Simulation summary

At the r2SCAN meta-GGA level, AgZn5Al6 [#65] shows a DOS(EF) of 0.29 per eV per atom. At the r2SCAN meta-GGA level, LaFe2Al [#51] shows a 5d-projected electron count per La site in the occupied bands of 2.4, a barycentre of the filled part of the La 5d band referenced to the Fermi energy of -2.09 eV, a 4f-projected electron count per La site in the occupied bands of 0.2, a barycentre of the filled part of the La 4f band referenced to the Fermi energy of -1.36 eV, a 3d-projected electron count per Fe site in the occupied bands of 6.7 and a barycentre of the filled part of the Fe 3d band referenced to the Fermi energy of -2.38 eV. According to r²SCAN shifted to the HSE06 gap, AgSeO4 [#15] has a real part of the refractive index for E ∥ b at 589 nm of 1.89, a n (λ = 589 nm, E at 34° to a) of 2.10 and a refractive index n for 589 nm light polarised at 28° to the c axis of 2.20. According to r²SCAN shifted to the HSE06 gap, Na3AlCr2S6 [#12] has a refractive index at 589 nm normal to the ab plane of 2.44, a n (E ∥ a, λ = 589 nm) of 2.75 and a real part of the refractive index for E ∥ b at 589 nm of 2.75. According to r2SCAN meta-GGA, V3ZnC [#63] has a minimum V–C interatomic distance of 1.98 angstrom and a minimum V–Zn interatomic distance of 2.59 angstrom. At the r²SCAN+rVV10 level, NaLa4Se5 [#87] shows a N_5d(EF) of La in states/(eV·La atom) of 0.75, a N_4f(EF) of La in states/(eV·La atom) of 0.15 and a N_4p(EF) of Se in states/(eV·Se atom) of 0.051. At the r2SCAN meta-GGA level, YTi2Ru3 [#123] shows a second-order elastic constant C11 of 349 GPa, a second-order elastic constant C12 of 93.4 GPa, a second-order elastic constant C13 of 106 GPa, a second-order elastic constant C33 of 324 GPa, a second-order elastic constant C44 of 61.6 GPa and a second-order elastic constant C66 of 61.2 GPa. At the r²SCAN+U level, K3FeO3 [#12] shows a hole mass along the b-axis of 5.5 m_e, a hole effective mass at 16° from the normal to the bc plane of 16 m_e and a hole effective mass at 16° from the c axis of 33 m_e.